First-principles data

intermetallic TiNbCo (Cmcm) was studied in r2SCAN meta-GGA, where its unscreened free-carrier plasma energy ħω_p equals 4.02 eV, its smallest principal Drude plasma energy ħω_p equals 3.31 eV, its position of the lowest plasmon resonance equals 18.59 eV, its solar absorptance of an opaque sample equals 40 %, its daylight transmission at 10 nm thickness equals 14 % and its width of the energy range where the principal components of Re ε differ in sign equals 0.00 eV.
cesium rubidium mercury fluoride (Cs2RbHg3F12) (C2) was studied in r2SCAN meta-GGA, where its cell volume per atom equals 19.6 A^3/atom.